Task: estimate the DFT-r2SCAN result for Al3Si2O7(OH)3 in P-1.
Answer: max. EO coefficient r_ij 0.00 pm/V, maximum electro-optic figure of merit n³r 0.00 pm/V and maximum electro-optic figure of merit n³r/ε (ε along the field) 0.00 pm/V